First-principles data

MoOCl4 adsorbed on Mo(321) precovered with 16.2 B per nm², 1.11 nm² cell; rev-vdW-DF2 (remark: it may split as it lands; the search may have missed a lower arrangement of the layer); shortest Mo–B bond length between adsorbate and surface: 2.17 angstrom; minimum Mo-Mo bond length between adsorbate and surface: 2.85 angstrom; shortest Cl–B bond length between adsorbate and surface: 1.89 angstrom; shortest Cl–Mo bond length between adsorbate and surface: 2.39 angstrom; shortest O–B bond length between adsorbate and surface: 1.40 angstrom; length of the longest Mo-Cl bond within the adsorbed species: 2.81 angstrom